First-principles data

Within r2SCAN, TaHfCN (space group #25) (remark: doubtful: it includes the strain energy of another functional's geometry) is found to have a ΔH$_f$ of -0.84 eV atom⁻¹.